First-principles data

r²SCAN+rVV10 run on chalcopyrite LiInTe2 finished: me* (DOS) = 0.26 m0, effective density of states in the conduction band at 300 K = 3.3e+18 per cm³, energy separation to the next conduction band = 0.59 eV, hole effective mass mp* = 0.71 m0, hole density-of-states effective mass = 0.87 m0, valence band effective density of states Nv at 300 K = 2e+19 per cm³
r²SCAN+rVV10 run on C6H6NO8PrS [P-1, #2] finished: me* (DOS) = 8.8 m0, effective density of states in the conduction band at 300 K = 6.6e+20 per cm³, energy separation to the next conduction band = 0.07 eV, hole effective mass mp* = 15 m0, hole density-of-states effective mass = 12 m0, valence band effective density of states Nv at 300 K = 1e+21 per cm³